First-principles data

We ran HSE06 on r²SCAN geometries on a Zn atom (bonded to 3 O; to 4 O without the defect; 1.92 Å from the defect) at an O vacancy (charge 0; the missing O was bonded to 2 Ga and 2 Zn; nearest metals Ga at 1.2 Å, Zn at 1.8 Å, Zn at 1.9 Å, Ga at 2.6 Å and Ga at 2.9 Å) in low-density amorphous InGaZnO4 (5.53 g/cm³) (remark: such values missed their lab check; a learned potential made the glass) and found that its QCC C_Q for Zn-67 is -12.3 MHz.